DFT results

Y2Fe2CSn2 (space group C2/m) by r2SCAN -> bulk modulus 101 GPa
monoclinic Cd2ZnBeSeTe3 (space group Cm) by HISS -> bulk modulus 51 GPa
rhombohedral Al2CuAg2 (space group R-3m) by EAM (force field) -> bulk modulus 107 GPa
rhombohedral Ti2MgC (space group R3m) by PBEsol -> bulk modulus 101 GPa
hexagonal Sc2SbBi (space group P63/mmc) by PBEsol -> bulk modulus 68 GPa
monoclinic Sn5Pd2La4 (space group C2/m) by PBEsol -> bulk modulus 72 GPa
CdHg4S2Se3 (space group Imm2) by Stillinger-Weber (force field) -> bulk modulus 58 GPa
MgZnGe2P4 (space group I-4) by PET-OMat-S (machine-learned potential) -> bulk modulus 68 GPa
tetragonal La2MgCa (space group P4mm) by MACE-MPA-0 (machine-learned potential) -> bulk modulus 25 GPa
monoclinic Zn2CdMg3Te6 (space group Cm) by PBEsol -> bulk modulus 41 GPa
MoIr5RhGa (space group Pmmm) by HSE06 -> bulk modulus 332 GPa
Pt4AgCu5 (space group P4/mmm) by EAM (force field) -> bulk modulus 166 GPa